{"formula": "CoNiAs2", "sg": "Pnnm", "case": "(001) surface, 9.1 Å film", "xc": "DFT-PBEsol", "remark": "doubtful: it includes the strain energy of another functional's geometry", "surface energy [J/m²]": 1.3}
{"formula": "TiMoGeSi3", "sg": "C2, #5", "case": "(100) facet, 6.2 Å film", "xc": "DFT-PBEsol", "surface energy [J/m²]": 2.0}
{"formula": "MgSiO3", "sg": "C2/m, #12", "case": "(001) facet, 11.0 Å film", "xc": "rigid-ion Morse (force field)", "surface energy [J/m²]": 1.6}
{"formula": "defect stannite ZnIn2Se4", "case": "(101) facet, 10.2 Å film", "xc": "DFT-r2SCAN", "surface energy [J/m²]": 0.5}
{"formula": "TiW", "sg": "Cmmm, #65", "case": "(010) facet, 11.3 Å film", "xc": "PET-OMat-S (machine-learned potential)", "surface energy [J/m²]": 2.2}
{"formula": "B2 AlNi", "sg": "Pm-3m, #221", "case": "(110) facet, 22.5 Å film", "xc": "DFT-PBE", "surface energy [J/m²]": 1.6}
{"formula": "SnGeO4", "sg": "Cmmm", "case": "(010) surface, 13.3 Å film", "xc": "DFT-r2SCAN", "remark": "doubtful: it includes the strain energy of another functional's geometry", "surface energy [J/m²]": 1.3}
{"formula": "theta-Al2O3", "sg": "C2/m, #12", "case": "(100) facet, 17.4 Å film", "xc": "DFT-r2SCAN", "surface energy [J/m²]": 0.8, "experiment": "Al2O3 (phase not stated): mean surface energy 0.905 J/m² (face)"}